{"compound": "hydroxyl-terminated α-Al₂O₃(0001) at a bridging OH coverage of 15.3 nm⁻²", "system": "F atom (bonded to 2 Al of the surface) of reacted PF5 (split into F4HOP (with OH from the slab, with no bond to the surface) and F (on Al)), 0.73 nm⁻² coverage", "method": "r²SCAN+rVV10", "remark": "other products may be lower", "shortest F–Al bond length to the surface [Å]": 1.79, "longest F–Al(surf) bond length [Å]": 1.91, "height h above the top non-H atom of the adsorbate-free slab [Å]": -0.1}
{"compound": "amorphous HfO₂ surface with an OH density of 6.7 nm⁻²", "system": "tetrakis(dimethylamido)titanium adsorbed, 1.19 nm² surface unit cell", "method": "rev-vdW-DF2//r²SCAN+rVV10", "remark": "not checked against measurements; includes a rearrangement of the surface; one patch of a glass that a learned potential made", "energy change on adsorption of the intact molecule (negative if bound) [eV]": -1.39}